Calculations on Ca$_{2}$Pt$_{4}$InGe$_{3}$ (P$\bar{4}$m2) with r2SCAN meta-GGA yield a states at the Fermi level of 0.44 per eV per atom.